compound & symmetry & system & method & result \\
\hline
B3 Zr2 & Cmcm & +2% uniaxial strain along [001] & r2SCAN & maximum first-shell bond length around boron 1.883 angstrom; average strain perpendicular to the loading direction -0.292 % \\
As2 B2 N1 Sb1 & Imm2 & at 2 GPa & r2SCAN+D3(BJ) & maximum first-shell bond length around boron 2.039 angstrom; volume change -2.352 % \\
Cr2B & Fddd & - & r2SCAN & maximum first-shell bond length around boron 2.187 angstrom \\
B6NP5 & Pmm2 & - & HSE06 & maximum first-shell bond length around boron 1.960 angstrom \\
B4 Mn3 & Immm & +1% biaxial strain in the (010) plane & PBEsol & maximum first-shell bond length around boron 1.756 angstrom; lattice strain Δd/d$_0$ of the (010) planes -0.595 % \\